DFT results

crystal; space group; functional; result
CsNaLiBr3; Cmcm; r2SCAN+rVV10; "minimum lithium–bromine bond distance d_min 2.49 angstrom; minimum sodium–bromine bond distance d_min 2.86 angstrom; minimum cesium–bromine bond distance d_min 3.62 angstrom"
Ta4Sr3O12F2; R-3m, rhombohedral; r2SCAN; "minimum tantalum–oxygen bond distance d_min 1.98 angstrom; minimum strontium–fluorine bond distance d_min 2.31 angstrom"
Hg2SeBrCl; C2/m, monoclinic; r2SCAN+rVV10; "minimum mercury–chlorine bond distance d_min 2.38 angstrom; minimum mercury–selenium bond distance d_min 2.46 angstrom; minimum mercury–bromine bond distance d_min 2.65 angstrom"
C8H18Cl2N2O2Zn; P-1, triclinic; r2SCAN+rVV10; "minimum nitrogen–hydrogen bond distance d_min 1.03 angstrom; minimum hydrogen–carbon bond distance d_min 1.09 angstrom; minimum carbon–oxygen bond distance d_min 1.42 angstrom; minimum nitrogen–zinc bond distance d_min 2.03 angstrom; minimum zinc–chlorine bond distance d_min 2.24 angstrom"
PuCa3Na2O6; C2/m, monoclinic; r2SCAN; "minimum plutonium–oxygen bond distance d_min 2.24 angstrom; minimum calcium–oxygen bond distance d_min 2.32 angstrom; minimum sodium–oxygen bond distance d_min 2.46 angstrom"
ZnPdNiMg; F-43m, cubic; r2SCAN; "minimum magnesium–nickel bond distance d_min 2.61 angstrom; minimum magnesium–palladium bond distance d_min 2.61 angstrom; minimum nickel–zinc bond distance d_min 2.61 angstrom"
Ag2MgLa3; P4/mmm, tetragonal; r2SCAN; "minimum lanthanum–silver bond distance d_min 3.28 angstrom; minimum lanthanum–magnesium bond distance d_min 3.43 angstrom"
ScNiIrZn; Pmmm; r2SCAN; "minimum nickel–zinc bond distance d_min 2.66 angstrom; minimum scandium–iridium bond distance d_min 2.66 angstrom"
Ti3Mo2Zn; Cmmm; r2SCAN; "minimum titanium–molybdenum bond distance d_min 2.65 angstrom; minimum titanium–zinc bond distance d_min 2.75 angstrom"
Rb2SbCl3F2; P-1, triclinic; r2SCAN+rVV10; "minimum antimony–fluorine bond distance d_min 1.96 angstrom; minimum antimony–chlorine bond distance d_min 2.65 angstrom; minimum rubidium–fluorine bond distance d_min 2.98 angstrom"
PtPd5Sc4; C2/m, monoclinic; r2SCAN; "minimum scandium–palladium bond distance d_min 2.67 angstrom; minimum scandium–platinum bond distance d_min 2.72 angstrom; minimum palladium–platinum bond distance d_min 2.80 angstrom"
CsRb2PuBr6; P21/c; r2SCAN+U; "minimum plutonium–bromine bond distance d_min 2.87 angstrom; minimum rubidium–bromine bond distance d_min 3.43 angstrom; minimum cesium–bromine bond distance d_min 3.50 angstrom"
Sn2Na2RbBr7; Imm2, orthorhombic; r2SCAN+rVV10; "minimum tin–bromine bond distance d_min 2.80 angstrom; minimum sodium–bromine bond distance d_min 2.92 angstrom; minimum rubidium–bromine bond distance d_min 3.87 angstrom"
La3Co3Au; P21/m; r2SCAN; "minimum Co–Co interatomic distance 2.39 angstrom; minimum lanthanum–cobalt bond distance d_min 2.88 angstrom; minimum lanthanum–gold bond distance d_min 3.18 angstrom"
C7H3AgN2O6; P21/c, monoclinic; r2SCAN+rVV10; "minimum carbon–hydrogen bond distance d_min 1.08 angstrom; minimum oxygen–nitrogen bond distance d_min 1.22 angstrom; minimum carbon–oxygen bond distance d_min 1.25 angstrom; minimum C–C interatomic distance 1.38 angstrom; minimum silver–oxygen bond distance d_min 2.19 angstrom"
PdCu2Au9; P4/mmm; r2SCAN; "minimum copper–gold bond distance d_min 2.81 angstrom; minimum Au–Au interatomic distance 2.83 angstrom; minimum palladium–gold bond distance d_min 2.86 angstrom"
Ca3Y3Ni4; Amm2; r2SCAN; "minimum Ni–Ni interatomic distance 2.39 angstrom; minimum yttrium–nickel bond distance d_min 2.86 angstrom; minimum calcium–nickel bond distance d_min 2.98 angstrom"
Rh6CaGe3Sb; P-6m2, hexagonal; r2SCAN; "minimum rhodium–germanium bond distance d_min 2.47 angstrom; minimum rhodium–antimony bond distance d_min 2.59 angstrom; minimum calcium–rhodium bond distance d_min 3.10 angstrom"
AgScSnS3; Pnma; r2SCAN; "minimum silver–sulfur bond distance d_min 2.47 angstrom; minimum scandium–sulfur bond distance d_min 2.55 angstrom; minimum tin–sulfur bond distance d_min 2.60 angstrom"
Au6Ni; C2/m, monoclinic; r2SCAN; "minimum nickel–gold bond distance d_min 2.74 angstrom; minimum Au–Au interatomic distance 2.75 angstrom"
PtCr4Mo; F-43m, cubic; r2SCAN; "minimum Cr–Cr interatomic distance 2.35 angstrom; minimum molybdenum–chromium bond distance d_min 2.79 angstrom; minimum chromium–platinum bond distance d_min 2.80 angstrom"
Fr2KPuBr6; Fm-3m; r2SCAN+U; "minimum plutonium–bromine bond distance d_min 2.86 angstrom; minimum potassium–bromine bond distance d_min 3.12 angstrom; minimum francium–bromine bond distance d_min 4.23 angstrom"
CuPtCsH6; P312, trigonal; r2SCAN; "minimum platinum–hydrogen bond distance d_min 1.66 angstrom; minimum copper–hydrogen bond distance d_min 1.84 angstrom; minimum cesium–hydrogen bond distance d_min 2.86 angstrom"
In2Sc4O; I4/mmm, tetragonal; r2SCAN; "minimum scandium–oxygen bond distance d_min 2.16 angstrom; minimum scandium–indium bond distance d_min 3.02 angstrom"